Task: estimate the r2SCAN result for TlScO2 in Pmmn.
Answer: volumetric mass density 7.31 g/cm³

Measurements on MnS (P63mc) find a density of 3.248 g/cm³ (wurtzite). Measurements on MnS (Fm-3m) find a cohesive energy of 4.03 eV per atom.
Q: What does r2SCAN+rVV10 give for rambergite (MnS)?
A: The volumetric mass density is 3.43 g/cm³, the energy relative to competing phases is 8 meV/atom and the E_coh is 4.37 eV atom⁻¹.

Q: What does r2SCAN+rVV10 give for Na5CaSnSb in R3m?
A: The volumetric mass density is 3.05 g/cm³ and the E_coh is 2.25 eV atom⁻¹.

Q: What does r2SCAN give for Ca3Pd2PtP3 in P-62m?
A: The volumetric mass density is 5.76 g/cm³, the energy relative to competing phases is 12 meV/atom, the E_coh is 4.54 eV atom⁻¹ and the density of states at the Fermi level is 0.43 per eV per atom.

Task: estimate the PBE result for KMg2In4 in Cmmm.
Answer: volumetric mass density 4.55 g/cm³, energy relative to competing phases 44 meV/atom, E_coh 1.96 eV atom⁻¹ and density of states at the Fermi level 0.47 per eV per atom

Q: What does r2SCAN+D4 give for NbCl2F2 in Immm?
A: The volumetric mass density is 3.42 g/cm³ and the energy relative to competing phases is -11 meV/atom.

In experiments on LiFeO2 (cubic, Fm-3m), the density is 4.368 g/cm³ (single crystal).
Task: estimate the r2SCAN result for layered LiFeO2 in R-3m.
Answer: volumetric mass density 4.35 g/cm³ and E_coh 4.85 eV atom⁻¹

Task: estimate the r2SCAN+rVV10 result for GaSnO(BO3) in Pnma.
Answer: volumetric mass density 5.10 g/cm³, energy relative to competing phases 44 meV/atom and E_coh 5.56 eV atom⁻¹

In experiments on NaLiSO4 (hexagonal, P31c), the density is 2.54 g/cm³.
Task: estimate the r2SCAN result for NaLiSO4 in I-4.
Answer: volumetric mass density 2.52 g/cm³, energy relative to competing phases 24 meV/atom and E_coh 4.41 eV atom⁻¹

Task: estimate the r2SCAN+rVV10 result for cubic CsLiMoO4.
Answer: volumetric mass density 3.40 g/cm³, energy relative to competing phases 11 meV/atom and E_coh 5.15 eV atom⁻¹

Q: What does r2SCAN give for Pt4Ag5 in I4/mmm?
A: The volumetric mass density is 15.00 g/cm³, the energy relative to competing phases is 96 meV/atom, the E_coh is 4.10 eV atom⁻¹ and the density of states at the Fermi level is 0.66 per eV per atom.

When GaS (hexagonal (lamellar), P63/mmc) is measured, the density is 3.86 g/cm³.
Task: estimate the r2SCAN+rVV10 result for GaS in C2/m.
Answer: volumetric mass density 3.95 g/cm³, energy relative to competing phases 73 meV/atom and E_coh 3.76 eV atom⁻¹

Q: What does r2SCAN give for La3GeN in Pnma?
A: The volumetric mass density is 6.52 g/cm³, the energy relative to competing phases is 27 meV/atom, the E_coh is 5.14 eV atom⁻¹ and the density of states at the Fermi level is 0.61 per eV per atom.

Q: What does r2SCAN give for La2MgO4 in P42/ncm?
A: The volumetric mass density is 6.30 g/cm³, the energy relative to competing phases is 33 meV/atom and the E_coh is 6.44 eV atom⁻¹.

Q: What does r2SCAN+rVV10 give for Mg9Se8Br2 in R-3m?
A: The volumetric mass density is 4.15 g/cm³, the energy relative to competing phases is 1 meV/atom and the E_coh is 3.66 eV atom⁻¹.

Task: estimate the PBEsol result for Co3SiP5 in Pmn2_1.
Answer: volumetric mass density 5.26 g/cm³ and density of states at the Fermi level 0.32 per eV per atom